First-principles data

With binary-encounter-Bethe (BEB) theory on Hartree-Fock orbitals with an ωB97M-V threshold, we obtain for gaseous Si(nPr)Cl3 (name: trichloro(propyl)silane) (remark: not checked against measurements) a total ionization cross section at an incident electron energy of 12 eV of 0.111 Å², a total ionization cross section at an incident electron energy of 15 eV of 1.54 Å², a total ionization cross section at an incident electron energy of 20 eV of 6.02 Å², a total ionization cross section at an incident electron energy of 30 eV of 12.5 Å², a total ionization cross section at an incident electron energy of 50 eV of 18.0 Å² and a total ionization cross section at an incident electron energy of 70 eV of 19.1 Å².